First-principles data

am-InGaZnO₄, O atom (neighbours Ga at 1.86 Å (which has 3 O), In at 2.18 Å (5 O), In at 2.19 Å (5 O); 3.08 Å from the defect) at an O vacancy (charge +1; the missing O was bonded to 1 In, 1 Ga and 1 Zn; nearest metals Ga at 1.7 Å, Zn at 2.1 Å, In at 2.4 Å, Zn at 3.0 Å and Ga at 3.5 Å) by HSE06 on r2SCAN geometries (remark: a learned potential made the glass; this form is never the stable one in HSE06) => s-projected atomic spin population (PAW sphere) 0.007 electrons, spin-up minus spin-down p occupancy of the atom's PAW sphere 0.053 electrons
H-transfer step from adsorbed CH₃NC(CH₃)NCH₂ to the Ru(101̄5) surface, CH₃NC(CH₃)NCH₂* → CH₃NC(CH₃)NCH* + H* by harmonic transition-state theory on r2SCAN+rVV10//rev-vdW-DF2 (remark: the same calculation in rev-vdW-DF2 missed its lab check on barriers) => log10 of the forward rate constant in s⁻¹ at 200 °C 6.6, log10 of the forward rate constant in s⁻¹ at 300 °C 7.6, log10 of the forward rate constant in s⁻¹ at 400 °C 8.4, lg(k_rev/s⁻¹) at 300 °C, site-normalised, unit coverages 6.1, log10 γ at 300 °C, γ = reaction probability per gas-surface collision 0.0
gaseous i-C3F7CN, name: heptafluoroisobutyronitrile by binary-encounter-Bethe (BEB) theory on Hartree-Fock orbitals with an ωB97M-V threshold (remark: not checked against measurements) => electron-impact ionization rate constant (Maxwellian EEDF, Te = 2 eV) 2.3e-17 m³/s, electron-impact ionization rate constant (Maxwellian EEDF, Te = 3 eV) 3.8e-16 m³/s, electron-impact ionization rate constant (Maxwellian EEDF, Te = 5 eV) 4.6e-15 m³/s, electron-impact ionization rate constant (Maxwellian EEDF, Te = 10 eV) 4.2e-14 m³/s
SiO₂ in non-crystalline form, one H2 molecule, at one cell's lowest site, centred 3.03 Å from the nearest atom of the undisturbed glass, closest contact H to O 2.74 Å, at rest by r2SCAN+rVV10 (remark: a learned potential made the glass) => molecular Bader charge 0.00 e, bond length of the molecule 0.746 Å, Δr_max of the host atoms 0.02 Å, strain energy E_strain of the host glass 0.00 eV
aluminum nitride AlN (P6₃mc), (101̄0) cleavage through a layer of interstitial H, wurtzite structure, 3.24 H per nm² or 1 per 2 primitive cells of the plane, neutral cell, cut between atomic planes 1.79 Å apart, with Al and N outermost on both sides by r²SCAN => unrelaxed W_sep at large separation 5.414 J m-2
amorphous Si3N4 with 4.3 NH2 and 4.3 NH per nm², reaction [C5H7O2]* + Ru(EtCp)(NC4H4) → EtCp* + [C5H7O2]Ru(NC4H4) (Ru(EtCp)(NC4H4) = (ethylcyclopentadienyl)(pyrrolyl)ruthenium) at a full inhibitor layer of acetylacetone (enol) (bound by Hacac + NH2* → C5H7O2* + NH3; 3.4 per nm²), 1.16 nm² cell, gas at 10 Pa by transition-state theory on r2SCAN+rVV10 (remark: not checked against measurements; from a constrained structure, not a true saddle; its edge-sharing tetrahedra may be unusually reactive; one patch of a glass that a learned potential made; the slab has a lower form; with estimated vibrations) => log10(ν / s⁻¹) of the reaction out of the adsorbed state at 250 °C 12.2, log10[k(250 °C)/s⁻¹] for the adsorbed precursor state reacting -58.9
tetragonal P42/nmc ZrO₂ containing 12.5 La atoms per 100 cation sites and 3.12 compensating vacancies per 100 O sites (dopants successively filling adjacent cation sheets normal to the polar phase's [010] direction), stress-free, Zr28La4O62 cell by LDA (remark: not checked against measurements; the tetragonal cell is distorted, and is tetragonal only on average) => shortest pseudocubic lattice parameter 5.108 Å, bpc (apc ≤ bpc ≤ cpc) 5.126 Å, largest pseudocubic lattice parameter 5.141 Å
zinc oxide ZnO, N-H pair (N_O–Hᵢ), charge +1, spin 1/2, about Cs symmetry, nucleus: Zn with 3 O at 1.90 to 1.93 Å and 1 H at 2.09 Å, 2.76 Å from the atom with the most spin by PBEsol on HSE06 geometries => ⁶⁷Zn quadrupolar coupling constant CQ 50.1 MHz, spin-up minus spin-down electron count in the atom's Voronoi cell 0.007 electrons